Calculated properties

According to rev-vdW-DF2//r²SCAN+rVV10, the reaction O-H* + MoCl5 → O-MoCl4* + HCl at a full inhibitor layer of benzotriazole (bound by benzotriazole + OH* → C6H4N3* + H2O; 2.1 per nm²), less one molecule per cell, on amorphous SiO2 with 4.1 OH per nm² (1.45 nm² cell) (remark: not checked against measurements; one patch of a glass that a learned potential made; the reference layer relaxed to a lower form; the slab has a lower form) has an ETS relative to the separated reactants of -0.09 eV, an energy barrier with respect to the adsorbed state of 0.74 eV, an increase in TS energy caused by the inhibitor, relative to the uninhibited surface, each at its best site of 0.21 eV, an energy change of reaction from isolated reactants to adsorbed products of -0.16 eV and an energy of the separated products relative to the separated reactants of 0.10 eV.
According to rev-vdW-DF2//r²SCAN+rVV10, the reaction [C5H4N]* + Mo(CO)6 → [C5H4N]Mo(CO)5* + CO at a full inhibitor layer of pyridine (bound by pyridine → C5H4N* + ½ H2; 4.7 per nm²) on bare W(110) surface (1.48 nm² supercell) (remark: not checked against measurements; a higher saddle may lie on the way) has an ETS relative to the separated reactants of 2.70 eV and an energy barrier with respect to the adsorbed state of 3.03 eV.